Q: What does r²SCAN+rVV10 give for PbS$_{2}$O$_{3}$ (space group #61)?
A: The hole effective mass along a is 4.2 mₑ, the hole mass parallel to the c-axis is 5.9 mₑ and the hole mass along the b-axis is 7.8 mₑ.

Task: estimate the HSE result for SrCoRhGe$_{2}$ (space group #119).
Answer: calculated bandgap energy 0.00 eV

Task: estimate the r²SCAN result for LaPtTl (space group #189).
Answer: imaginary part of the dielectric constant due to interband transitions at 0.5 eV 64, imaginary part of the dielectric constant due to interband transitions at 0.75 eV 32, imaginary part of the dielectric constant due to interband transitions at 1 eV 25, imaginary part of the dielectric constant due to interband transitions at 1.25 eV 27, imaginary part of the dielectric constant due to interband transitions at 1.5 eV 26 and imaginary part of the dielectric constant due to interband transitions at 2 eV 17

Q: What does r²SCAN+rVV10 give for Na$_{2}$In$_{3}$GaBr$_{6}$ (space group #12)?
A: The hull distance is 82 meV/atom, the atomisation energy per atom is 2.84 eV/atom and the density is 4.21 g/cm³.